DFT results

Task: estimate the DFT (r2SCAN) result for tetragonal Al$_{2}$GeS (space group I-42d) (at 2 GPa).
Answer: strong optical absorption onset E$_{onset}$ at 10 μm⁻¹ 2.514 eV, 589 nm reflectivity 32.34 %, refractive index at 589 nm 3.635, extinction coefficient at 589 nm 0.095, refractive index at 193 nm 1.495 and extinction coefficient at 193 nm 2.147

Task: estimate the hybrid DFT (HSE06) result for orthorhombic hafnium diselenide (HfSe$_{2}$) (space group Pca2$_{1}$).
Answer: average volume per atom 22.6 A^3/atom